- BaSiF6 (space group R-3m), (11-20) surface, 10.8 Å film: PET-MAD-S 1.6 (machine-learned potential) surface energy 0.34 J/m2
- Y5Ir2Pb (space group Fmmm), Ti_{Y} defect (3-fold site), 1/20 substitution: r²SCAN density of states within about 0.4 eV of the Fermi energy 0.904 states/eV per atom
- Ba2RuInO6 (space group Fm-3m), Cd_{In} defect, 1/4 substitution: r²SCAN (remark: not the ground state) cell parameter a 8.238 Å, average nearest-neighbor distance at the 6-coordinate dopant site 2.219 Å, change in cell volume per atom 0.810 %
- Pd2AuSn4 (space group R-3m), (0001) surface, 9.2 Å film: PBEsol density of states within about 0.2 eV of the Fermi energy 0.646 states/eV per atom
- GdOCl(100) surface (space group P4/nmm), thickness t = 3.9 Å: PBEsol highest spin moment of any atom 6.818 Bohr magnetons
- Ir4InSe8 (space group I-4m2): rev-vdW-DF2 density of states within about 0.4 eV of the Fermi energy 0.504 states/eV per atom
- Ti3Mo3Ge2Si(10-10) surface (space group P-62m), thickness t = 12.0 Å: r²SCAN vacuum work function 4.20 eV
- Al5P3Sb2(100) surface (space group Imm2), thickness t = 6.1 Å: HSE06 calculated smallest direct gap 0.826 eV
- Ti2ZnN MAX phase, Au_{Ti} defect, with 25% gold: LDA density of states within about 0.4 eV of the Fermi energy 0.410 states/eV per atom
- KAu3Sn3(010) surface (space group Pmmn), thickness t = 11.5 Å: r2SCAN+SOC density of states within about 0.2 eV of the Fermi energy 0.341 states/eV per atom
- Mg8LaZn4 (space group C2/m), Li_{Mg} defect (12-fold site), 1/16 substitution: PBEsol (remark: doubtful) density of states within about 0.4 eV of the Fermi energy 0.367 states/eV per atom
- VAgAl2 (space group P4/mmm), neutral Ag-on-V antisite, 32-atom cell, from the pure elements: HSE06 (remark: doubtful: it includes the strain energy of another functional's geometry) energy of formation 1.43 eV